First-principles data

the gas-phase dissociative ionization e⁻ + TeH(vinyl) → TeH + C2H3⁺ + 2 e⁻; PBE0-D3(BJ)//ωB97X-D3(BJ) (remark: not checked against measurements); minimum energy thermochemically required for the reaction at 0 K: 11.27 eV
the gas-phase dissociative ionization e⁻ + HfHF2 → HfF2 + H⁺ + 2 e⁻; CCSD(T)//ωB97X-D3(BJ) (remark: not checked against measurements; the spin-orbit correction may lower a closed shell slightly too much); minimum energy thermochemically required for the reaction at 0 K: 16.40 eV
fragmentation of an isolated FeCl₂(CO)₂ molecule into FeCl₂(CO)⁻ and CO upon electron attachment; PBE0-D3(BJ)//ωB97X-D3(BJ) (remark: not checked against measurements); minimum energy thermochemically required for the reaction at 0 K: -1.84 eV
gas-phase ion-pair formation e⁻ + HF → F⁻ + H⁺ + e⁻; ωB97M-V//ωB97X-D3(BJ) (remark: not checked against measurements); minimum energy thermochemically required for the reaction at 0 K: 15.86 eV
reaction CoClBr₂(g) + e⁻ → CoBr₂⁺(g) + Cl⁻(g) + e⁻; ωB97M-V//ωB97X-D3(BJ) (remark: not checked against measurements; a ground state's spin is unsure); minimum energy thermochemically required for the reaction at 0 K: 8.52 eV
gas-phase dissociative electron attachment e⁻ + GeMe3F → GeMe3⁻ + F; ωB97M-V//ωB97X-D3(BJ) (remark: not checked against measurements); minimum energy thermochemically required for the reaction at 0 K: 4.54 eV
gas-phase ion-pair formation e⁻ + MoOCl(NEt2) → MoOCl⁻ + NEt2⁺ (rearranged) + e⁻; r2SCAN-D4//ωB97X-D3(BJ) (remark: not checked against measurements; a ground state's spin is unsure); minimum energy thermochemically required for the reaction at 0 K: 7.26 eV
gas-phase electron-impact dissociative ionization SbO₂(OH) + e⁻ → OH⁺ + SbO₂ + 2e⁻; CCSD(T)//ωB97X-D3(BJ) (remark: not checked against measurements); minimum energy thermochemically required for the reaction at 0 K: 15.96 eV
gas-phase dissociative electron attachment e⁻ + LaEtCl2 → LaEtCl⁻ (rearranged) + Cl; CCSD(T)//ωB97X-D3(BJ) (remark: not checked against measurements); minimum energy thermochemically required for the reaction at 0 K: 4.21 eV
gas-phase dissociative ionization e⁻ + TaEt → Ta + C2H5⁺ + 2 e⁻; r2SCAN-D4//ωB97X-D3(BJ) (remark: not checked against measurements; an atom's spin-orbit lowering may be too small); minimum energy thermochemically required for the reaction at 0 K: 10.60 eV
gas-phase dissociative electron attachment e⁻ + tBuNHNH2 → (CH3)3CNNH2 + H⁻, parent molecule: tert-butylhydrazine; ωB97M-V//ωB97X-D3(BJ) (remark: not checked against measurements); minimum energy thermochemically required for the reaction at 0 K: 2.60 eV
Br atom elimination from TeBr(NH₂) upon gas-phase electron capture to leave the Te(NH₂)⁻ anion; B2GP-PLYP-D3(BJ)//ωB97X-D3(BJ) (remark: not checked against measurements); minimum energy thermochemically required for the reaction at 0 K: 0.74 eV
reaction ScFCl₂(g) + e⁻ → ScFCl⁺(g) + Cl⁻(g) + e⁻; r2SCAN-D4//ωB97X-D3(BJ) (remark: not checked against measurements); minimum energy thermochemically required for the reaction at 0 K: 8.65 eV
gas-phase dissociative ionization e⁻ + IrCp → Ir + Cp⁺ + 2 e⁻; B2GP-PLYP-D3(BJ)//ωB97X-D3(BJ) (remark: not checked against measurements; includes a large, rough spin-orbit shift); minimum energy thermochemically required for the reaction at 0 K: 11.27 eV
gas-phase ion-pair formation e⁻ + BiMe → Bi⁺ + CH3⁻ + e⁻; ωB97M-V//ωB97X-D3(BJ) (remark: not checked against measurements; an atom's spin-orbit lowering may be too small); minimum energy thermochemically required for the reaction at 0 K: 8.99 eV
reaction ReO₂Cl₃(g) + e⁻ → ReOCl₃⁺(g) + O⁻(g) + e⁻; PBE0-D3(BJ)//ωB97X-D3(BJ) (remark: not checked against measurements); minimum energy thermochemically required for the reaction at 0 K: 11.84 eV